DFT results

According to r²SCAN, V_Zr^{0} (site 1 of 2) in Zr4MoC5 (space group R-3m) (30-atom cell, from the pure elements) (remark: doubtful: it includes the strain energy of another functional's geometry) has an E_f of 7.6 eV. At the PBEsol level, a sheet of CdI2 (under +1% of biaxial strain in its plane) shows a valence band maximum below the vacuum level of 6.4 eV. At the PET-OMAD-S (machine-learned potential) level, Ag3Cu3Sn2 (space group Pm) shows a bulk modulus B0 of 100 GPa. According to PBE+D3(BJ), Ga_Cd in α-cadmium sulfate (1 in 4) (remark: doubtful) has a total spin magnetic moment of the cell of 0.333 μ_B and a largest local spin magnetic moment μ_spin of 0.257 μ_B.